compound & system & functional & remark & core-level Al 2p3/2 binding-energy shift (relative to the substrate's own line) [eV] & initial-state part of the Al 2p3/2 shift (relative to the substrate's own line) [eV] & final-state (screening) part of the Al 2p3/2 shift (relative to the substrate's own line) [eV] \\
\hline
a-Al$_2$O$_3$ with F coverage of 7.2 nm⁻² & surface Al atom (bonded to F and 3 O; 1.6 Å below the adsorbate-free surface's top heavy atom) beside intact adsorbed AlCl3, θ = 0.90 nm⁻² & r²SCAN ΔSCF on r²SCAN+rVV10 geometries & its lab check passed, but had no case like this; one small patch, and a learned potential made the glass; the surface is metastable, as it has a lower form; a bond of the surface opens & -0.18 & -0.58 & 0.40 \\
clean AlN(10-10) surface & surface Al atom (bonded to 3 N, and to F of the adsorbate; 0.2 Å above the adsorbate-free surface's top heavy atom) beside reacted NF3 (split into N (on N) and 3 × F (on Al)), θ = 1.08 nm⁻² & r²SCAN ΔSCF on r²SCAN+rVV10 geometries & its lab check passed, but had no case like this; other products may be lower & -0.23 & -0.69 & 0.46 \\